Calculated properties

crystal  case  theory  remark  result
perovskite BaTiO3 with 1 K for Ba and 1 Ta for Ti in 8 formula units  one quasi-random cell, stress-free, space group Cm, pseudocubic axes a ≤ b ≤ c  PBEsol on r²SCAN+rVV10 geometries  not checked against measurements  mean Born effective charge of Ti along a 6.20 e; mean Born effective charge of Ti along b 6.20 e; mean Born effective charge of Ti along c 6.17 e; mean Born effective charge of Ta along a 7.86 e; mean Born effective charge of Ta along b 7.86 e; mean Born effective charge of Ta along c 7.82 e
anatase-type TiO$_{2}$–GeO$_{2}$ superlattice with (100) stacking  3 and 1 cation planes in turn, stress-free, space group Pmma, the ideal anatase cell's axes  PBEsol on r²SCAN+rVV10 geometries  not checked against measurements  mean Born effective charge of Ti along a 6.00 e; mean Born effective charge of Ti along b 6.44 e; mean Born effective charge of Ti along c 5.47 e; mean Born effective charge of Ge along a 5.05 e; mean Born effective charge of Ge along b 4.30 e; mean Born effective charge of Ge along c 4.50 e
rutile-type TiO$_{2}$–HfO$_{2}$ superlattice with (101) interfaces  alternating 3 and 1 cation planes, zero stress, space group P21/c, ideal rutile axes  PBEsol on r²SCAN+rVV10 geometries  not checked against measurements; the rutile cell can't hold a distortion that may lower it  mean Born effective charge of Ti along a 6.06 e; mean Born effective charge of Ti along b 6.26 e; mean Born effective charge of Ti along c 6.96 e; mean Born effective charge of Hf along a 5.50 e; mean Born effective charge of Hf along b 5.44 e; mean Born effective charge of Hf along c 7.74 e